DFT results

- ordered Ba2Hg0.5Cd0.5Sn(10-10) surface (R-3m), 3.5 Å thick: HSE06+D3(BJ)-ATM theoretical bandgap energy 0.00 eV
- ordered Hg0.8Zn0.2Te(100) surface (Imm2), 9.0 Å thick: DFT-PBE CBM depth below vacuum 3.97 eV